First-principles data

Compound, Symmetry, Method, Nearest-neighbour spacing d(N–N) [Å], d_NN(V–N) [Å], d_NN(Ba–N) [Å]
BaVN₃, Cmcm, r²SCAN, 1.33, 1.81, 2.85